| formula | symmetry | case | method | remark | result |
|---|---|---|---|---|---|
| a-InGaZnO (In:Ga:Zn = 5:1:6) | - | O atom (neighbours Zn at 1.92 Å (which has 4 O), Zn at 2.08 Å (5 O), Zn at 2.14 Å (5 O), In at 2.19 Å (6 O); 2.4 Å from the defect) at interstitial H (charge 0; as H on metal; nearest metals Zn at 1.8 Å, Zn at 1.8 Å, Zn at 1.8 Å, In at 2.9 Å and Zn at 3.3 Å) | LAK on r²SCAN geometries | a learned potential made the glass; the structure isn't a minimum in HSE06; this form is never the stable one in HSE06 | s-orbital spin population in the atom's PAW sphere 0.003 electrons; l = 1 projected spin population in the atom's PAW augmentation sphere 0.111 electrons |
| wurtzite AlN with 8.33% Sc on the cation sublattice | - | film orientation (0001), +3% biaxial strain, Al44Sc4N48 simulation cell, one quasi-random structure | r2SCAN meta-GGA | the same calculation in r2SCAN+rVV10 missed its lab check | kt2 (electromechanical coupling) 19.6 % |
| an adlayer of C6H6 on Mo/Si-terminated tetragonal MoSi2(110) | - | 1.61 nm² cell | optB88-vdW//rev-vdW-DF2 | not checked against measurements | average E_ads at 0.6 adsorbates/nm², negative for exothermic adsorption -0.82 eV; average E_ads at 1.2 adsorbates/nm², negative for exothermic adsorption -0.82 eV; average E_ads at 1.9 adsorbates/nm², negative for exothermic adsorption -0.82 eV; average E_ads at 2.5 adsorbates/nm², negative for exothermic adsorption -0.78 eV; average E_ads at 3.1 adsorbates/nm², negative for exothermic adsorption -0.77 eV; average E_ads at 3.7 adsorbates/nm², negative for exothermic adsorption -0.73 eV |
| rutile stannic oxide | P42/mnm, #136 | carbon on the tin site (C_Sn), 1×10²⁰ cm⁻³ neutral defects, carbon relaxed off-site into a vacancy–interstitial-like configuration, averaged over crystal directions | PBEsol (partly with r²SCAN force constants) + T-matrix and Boltzmann transport | the same calculation in r2SCAN missed its lab check | κ_lat at 300 K with the defects modeled as pure mass disorder 32.8 W/m-K; lattice thermal conductivity at 300 K with defect scattering from force-constant changes only 19.6 W/m-K |
| amorphous Si4O5N2 | - | one Kr atom, at one cell's lowest site, centred 2.68 Å from the nearest atom of the undisturbed glass, closest contact Kr to O 2.88 Å, at rest | r²SCAN+rVV10 | a learned potential made the glass | krypton partial charge from Bader analysis 0.02 e; displacement of the most displaced atom of the amorphous host 0.22 Å; strain energy E_strain of the host glass 0.12 eV |
| osmium digermanide (OsGe2) | C2/m, #12 | structure optimized with r2SCAN, axes chosen so that a > c > b | r²SCAN + Boltzmann transport with a constant mean free path | this method missed its lab check; its Fermi surface is small, so slight doping could change this greatly; it has a gap, or nearly one, in some functional, so may be no metal; a component's sign depends on the scattering that is assumed; the bands' parts of the mean Hall coefficient nearly cancel, so unequal scattering could change even its sign; so anisotropic that a polycrystal's value can lie far from the mean | orientation-averaged normal Hall coefficient at 295 K (low field, negative for n-type conduction) -3.93 ×10⁻¹⁰ m³/C |
| diamond cubic Si | Fd-3m | N migration by the vacancy mechanism, path: the lowest for long-range travel, on Si's site, paired with a vacancy of Si, charge -1 | r2SCAN meta-GGA | this method missed its lab check | minimum eigenvalue of ΔPij = Pij(saddle) − ⟨Pij(ground state)⟩, averaged over orientations, P being the elastic dipole tensor (positive for expansion) -12.8 eV; ΔP2 (ΔP1 ≤ ΔP2 ≤ ΔP3), principal values of the saddle-point elastic dipole minus the orientation-averaged ground-state dipole, positive = expansive 8.2 eV; maximum eigenvalue of the elastic dipole difference P_saddle − ⟨Pgs⟩, with ⟨ ⟩ the average over orientations (positive = expansive) 19.7 eV |
| aqueous cleavage of the Al-N bond of [Al(OH)3-NH2]⁻ (a cluster model of AlN in an alkali) by H2O2 (keeping its O-O bond) | - | with 3 extra explicit water molecules and 1 M etchant, route where the new group first attaches to the metal | r²SCAN-D4/SMD//B3LYP-D4 | this method missed its lab check; includes the metal's uptake of water; the metal may hold too few waters | ΔG(separated reactants → reactant complex) at 25 °C -70.1 kJ mol⁻¹; ΔG of TS1 for Al-O bond formation at 25 °C with respect to the separate reactants -30.0 kJ mol⁻¹; G(intermediate) − G(separated reactants) at 25 °C (bond intact, new non-aqua ligand on the metal) -72.9 kJ mol⁻¹; ΔG_TS2 relative to the free reactants (Al-N breaking, T = 25 °C) -55.2 kJ mol⁻¹; product-complex free energy at 25 °C, referenced to the free reactants -78.2 kJ mol⁻¹ |
| amorphous-phase InGaZnO4 | - | O atom (neighbours Ga at 1.97 Å (which has 5 O), Zn at 2.11 Å (5 O), In at 2.16 Å (5 O), In at 2.33 Å (4 O); 3.54 Å from the defect) at an O vacancy (charge 0; the missing O was bonded to 2 In, 1 Ga and 1 Zn; nearest metals In at 1.9 Å, Zn at 2.0 Å, Ga at 2.0 Å, In at 2.1 Å and Zn at 3.3 Å), broadening width 1 eV, energies corrected to reproduce the experimental peak in ZnO | r²SCAN with half a core hole | such values missed their lab check; a learned potential made the glass | O K-edge onset energy (σ = 0.25 Mb) 531.76 eV; center of gravity of the O K-edge absorption from 528 to 548 eV 538.54 eV; position of the 1st of 3 absorption peaks at the O K edge 534.8 eV; energy of the 2nd of 3 peaks in the O K-edge XANES 541.9 eV; E_peak (O K-edge absorption, peak 3 of 3) 545.1 eV |
| Al substituting for Co at the Σ3 (112)[1-10] symmetric tilt grain boundary in fluorite CoSi2 | - | 0.96 at/nm² of solute | PBEsol + Landauer transport | the same calculation in r2SCAN missed its lab check on pure metals' clean boundaries; may not be converged | solute contribution to the specific grain boundary resistance -0.17 fΩ m²; areal resistance 1.43 fΩ m²; 1 − T̄ (T̄ = mean electron transmission probability) 53.9 %; Landauer–Büttiker conductance per unit area 0.3768 ×10¹⁵ S/m² |
| the reaction ScCp2Cl(g) + 4 Al(CH3)3(g) + H2(g) → Al3Sc(s) + AlCl(g) + 2 CpH(g) + 12 CH3(g) | - | - | rev-vdW-DF2 | this method missed its lab check, putting depositions too far uphill | electronic energy of reaction 24.30 eV; Gibbs free energy of reaction at 200 °C and 1 bar partial pressure of each gas 17.55 eV; Gibbs free energy of reaction at 300 °C and 1 bar partial pressure of each gas 16.34 eV; Gibbs free energy of reaction at 400 °C and 1 bar partial pressure of each gas 15.15 eV |
| clean Co(0001) | - | reaction [C2H3O2]* + MoCl5 → Cl* + [C2H3O2]MoCl4* at a full inhibitor layer of acetic acid (bound by AcOH → C2H3O2* + ½ H2; 6.8 per nm²), less one molecule per cell,, supercell area of 1.47 nm² | optB88-vdW//r²SCAN+rVV10 | not checked against measurements; from a constrained structure, not a true saddle; the top may be a constrained point on the way into the layer | ΔETS (vs. separated reactants) -1.54 eV |
| gas-phase reaction TiCp2(NMe2)2 → TiCp2(NMe2) + NMe2 | - | - | ωB97M-V//PBE0-D3(BJ) | not checked against measurements | BDE_298 156.8 kJ mol⁻¹; Gibbs free energy of reaction at 298 K and 1 bar 97 kJ mol⁻¹; Gibbs free energy of reaction at 500 K and 1 bar 57 kJ mol⁻¹; Gibbs free energy of reaction at 700 K and 1 bar 18 kJ mol⁻¹ |
| gaseous GeH3(iPr)⁺ | - | doublet, cation of: isopropylgermane | ωB97X-D3(BJ) | - | ZPE 3.125 eV |
| clean Cu(111) | - | reaction Hf(NMe2)4 → C8H23HfN4* + H* (by C-H scission; Hf(NMe2)4 = tetrakis(dimethylamido)hafnium) at a full inhibitor layer of benzotriazole (bound by benzotriazole → C6H4N3* + ½ H2; 4.7 per nm²), less one molecule per cell,, cell footprint 1.48 nm², gas pressure set to 10 Pa | transition-state theory on optB88-vdW//r²SCAN+rVV10 | not checked against measurements; assumes that the H is carried off; the inhibitors move aside, over an unknown barrier; with estimated vibrations | log10 of the net rate per site in s⁻¹ at 150 °C, ignoring competing reactions -13.7; log10 of the net rate per site in s⁻¹ at 250 °C, ignoring competing reactions -12.2; log10 of the net rate per site in s⁻¹ at 350 °C, ignoring competing reactions -11.0 |
| methylated a-SiO2 slab modeling SiOCH, bearing 2.8 Si-CH3 groups and 1.4 OH groups per nm² | - | reaction C-H* + RuO4 → C-(RuO4·H)* at a full inhibitor layer of butylphosphonic acid (bound by BuPO3H2 + OH* → PC4H10O3* + H2O; 0.7 per nm²), cell footprint 1.45 nm², gas pressure set to 10 Pa | transition-state theory on optB88-vdW//r²SCAN+rVV10 | not checked against measurements; one patch of a glass that a learned potential made; the slab may have a lower form; with estimated vibrations | log10 of the net rate per site in s⁻¹ at 150 °C, ignoring competing reactions -8.3; log10 of the net rate per site in s⁻¹ at 250 °C, ignoring competing reactions -6.8; log10 of the net rate per site in s⁻¹ at 350 °C, ignoring competing reactions -7.2 |
| B- and P-doped silica glass with B:P:Si = 3:2:14 (simulated as Si28B6P4O75) | - | reaction B-O + HCl → B-Cl + H-O of one molecule with one B-O bond, at the TS of one bond taken as typical, 1.36 Å long, attacked B 3-fold coordinated by O, leaving O attached to 1 B and 1 Si at 137° from the bond | r²SCAN+rVV10 | the glass is a bond-switching model; the attacked bond doesn't fully break | imaginary frequency ωi of the unstable mode in an otherwise rigid glass 593 cm⁻¹; B–O distance (attacked atom to leaving atom) 1.47 Å; B···Cl separation of the attacked centre and the guest molecule's Cl 2.65 Å; separation of the migrating hydrogen from the molecule-derived chlorine 1.77 Å; distance between the leaving-group oxygen and the transferring hydrogen 1.12 Å |
| amorphous indium zinc oxide with an atomic In:Zn ratio of 2:1 | - | O atom (of those within 4 Å) whose 1s level changes most at an O vacancy (charge +2) | r²SCAN ΔSCF | not checked against measurements; a learned potential made the glass; without the cell's charged background, about 0.2 eV higher per unit of positive charge; some sites include a lasting rearrangement of the glass | O 1s XPS binding-energy shift from the element's mean in the defect-free film (8-site average) 0.39 eV; Eb(O 1s, lowest of 8 sites) − Eb(O 1s, defect-free film mean) 0.04 eV; highest of 8 site-resolved oxygen 1s binding-energy shifts, with the oxygen mean in the defect-free film taken as zero 1.03 eV; O 1s core-level binding energy shift relative to the O average in the defect-free film, averaged over the 3 sites bonded to 3 In and 1 Zn 0.31 eV; average O 1s binding energy shift of the 3 O atoms coordinated by 4 In, with respect to the O average in the defect-free film 0.61 eV |
| amorphous In-Ga oxide (In:Ga = 3:1) | - | H atom (neighbours Ga at 1.61 Å (which has 3 O), In at 2.06 Å (5 O); nearest O at 2.55 and 2.69 Å) at an O vacancy holding one H (charge +1; as H on metal; the missing O was bonded to 1 In and 2 Ga; nearest metals Ga at 1.8 Å, Ga at 2.2 Å, In at 2.3 Å, In at 3.2 Å and Ga at 3.2 Å) | r2SCAN meta-GGA | such values missed their lab check, which had only other elements; a learned potential made the glass | ²H C_Q 0.065 MHz; EFG tensor asymmetry 0.34 |
| gas-phase reaction H2O + Si(OCH3)(OSiH3)3 → Si(OH)(OSiH3)3 + CH3OH | - | second reactant: a molecular model of a methoxy group; surface modeled: silica | CCSD(T)//ωB97X-D3(BJ) | not checked against measurements | enthalpy of reaction at 298 K 6.0 kJ mol⁻¹ |
| a-Al2O3/a-Si3N4 stack | - | Si atom (bonded to 4 N at 1.71 to 1.82 Å; 5.6 Å into the amorphous Si3N4 from the interface) in a stack | PBEsol ΔSCF on HSE06 geometries | atoms' shifts narrowly missed their lab check; one small model of the interface; the frozen core made Si's shifts 12% too large in test molecules | Si 2p core-electron binding energy shift (ΔCEBE), with the a-Si3N4 interior average set to zero 0.05 eV; initial-state contribution to the Si 2p core-level shift relative to the mean line inside the amorphous Si3N4 0.07 eV; core-hole screening contribution to the Si 2p shift with respect to the average line in the interior of the amorphous Si3N4 -0.02 eV |
| sapphire (aluminium oxide) | - | tantalum at an interstitial site (Ta_i), defect charge of +3 | r2SCAN meta-GGA | such values missed their lab check, which had only other elements | initial-state Al 2p core-level shift ΔEB with respect to the perfect crystal for the atom at 1.3 Å from the defect centre 1.60 eV; initial-state contribution to the Al 2p XPS binding-energy shift from the pristine crystal, averaged over 3 atoms 3.1 Å from the defect centre 1.17 eV; initial-state Al 2p core-level shift ΔEB with respect to the perfect crystal for the atom at 3.6 Å from the defect centre 1.25 eV; initial-state Al 2p core-level shift ΔEB with respect to the perfect crystal for the atom at 3.7 Å from the defect centre 0.08 eV |
| aqueous cleavage of the Si-O bond of Si(OSiH3)3-OH (a cluster model of SiO2) by OH⁻ | - | 3 additional explicit water molecules, 1 M etchant, associative mechanism | r²SCAN-D4/SMD//B3LYP-D4 | this method missed its lab check | ΔG(separated reactants → reactant complex) at 25 °C -25.7 kJ mol⁻¹; Gibbs activation energy ΔG‡ of TS1 measured from the separate reactants (2 H transfers with formation of the Si-O bond, 25 °C) 42.1 kJ mol⁻¹; ΔG of the adduct intermediate with respect to the separate reactants at 25 °C -3.4 kJ mol⁻¹; Gibbs free energy ΔG at 25 °C of the second transition state, involving cleavage of the Si–O bond and 2 hydrogen transfers, referenced to infinitely separated reactants 41.5 kJ mol⁻¹; product-complex free energy at 25 °C, referenced to the free reactants -27.5 kJ mol⁻¹ |
| reaction of MoO2Br2 with H2O2 to form MoO2(OOH)Br and HBr in the gas phase | - | - | PBE0-D3(BJ)//ωB97X-D3(BJ) | the same calculation in ωB97M-V missed its lab check on activation energies | enthalpy of activation at 298 K (singlet pathway, from separated reactants) 38.8 kJ mol⁻¹ |